Simulation summary

orthorhombic Na2SiO3 (Cmc2_1), point defect Vac_O (q = 0) (4-fold site), cell size N_atoms = 36 | PBEsol | average outward breathing displacement of the defect's nearest neighbours -0.224 Å | maximum host-atom displacement Δr_max 0.308 Å